1. Mn4GaAl (P4/mmm): PBEsol density 7.79 g/cm3, total density of states (TDOS) at E_F 1.03 per eV per atom
2. Li5Ni6Cu9 (R-3m): r2SCAN density 7.08 g/cm3, formation energy with respect to competing phases 59 meV atom⁻¹, energy of cohesion 3.49 eV per atom, total density of states (TDOS) at E_F 0.49 per eV per atom
3. Eu2CoAl6 (Fm-3m): PBE density 5.09 g/cm3, energy of cohesion 3.67 eV per atom, total density of states (TDOS) at E_F 0.63 per eV per atom
4. MnRuVO6 (P312): r2SCAN+U density 5.38 g/cm3, formation energy with respect to competing phases 67 meV atom⁻¹, total density of states (TDOS) at E_F 0.03 per eV per atom
5. RbCaF3 (Pm-3m): r2SCAN density 3.44 g/cm3, formation energy with respect to competing phases -8 meV atom⁻¹, energy of cohesion 4.81 eV per atom; vs measured: density 3.429 g/cm³ (cubic perovskite, 298 K, X-ray density)
6. Sn3Se4 (Cmc21): PBE density 5.33 g/cm3, formation energy with respect to competing phases 19 meV atom⁻¹, energy of cohesion 3.23 eV per atom
7. Mg3Au (P63/mmc): PBE density 5.46 g/cm3, formation energy with respect to competing phases 19 meV atom⁻¹, energy of cohesion 2.29 eV per atom, total density of states (TDOS) at E_F 0.30 per eV per atom
8. HfTa2W2C5 (P63/mmc): r2SCAN density 14.52 g/cm3, formation energy with respect to competing phases 153 meV atom⁻¹, energy of cohesion 8.06 eV per atom, total density of states (TDOS) at E_F 0.22 per eV per atom
9. NiAlS2 (Cmmm): r2SCAN density 3.34 g/cm3, formation energy with respect to competing phases 70 meV atom⁻¹, energy of cohesion 4.38 eV per atom
10. MnRuGa2 (Fm-3m): r2SCAN density 8.90 g/cm3, energy of cohesion 4.08 eV per atom, total density of states (TDOS) at E_F 0.46 per eV per atom
11. Rb4Fe10O17 (R3): r2SCAN density 5.13 g/cm3, formation energy with respect to competing phases 53 meV atom⁻¹, energy of cohesion 4.85 eV per atom
12. EuB2O3F2 (P21/c): r2SCAN density 5.43 g/cm3, formation energy with respect to competing phases 31 meV atom⁻¹, energy of cohesion 6.21 eV per atom
13. Co3Be2Si (P-3m1): r2SCAN density 6.80 g/cm3, formation energy with respect to competing phases -16 meV atom⁻¹, energy of cohesion 4.84 eV per atom, total density of states (TDOS) at E_F 0.24 per eV per atom
14. LiBa2OsO6 (Fm-3m): r2SCAN density 7.10 g/cm3, formation energy with respect to competing phases -71 meV atom⁻¹, energy of cohesion 5.34 eV per atom, total density of states (TDOS) at E_F 0.37 per eV per atom
15. Sr3Hg3Bi4 (I-43d): r2SCAN+rVV10 density 9.12 g/cm3, energy of cohesion 2.48 eV per atom
16. K2RuCl6 (I4/mmm): r2SCAN+rVV10 density 2.91 g/cm3, formation energy with respect to competing phases -73 meV atom⁻¹, energy of cohesion 3.37 eV per atom; vs measured: K2RuCl6 (Fm-3m): density 2.782 g/cm³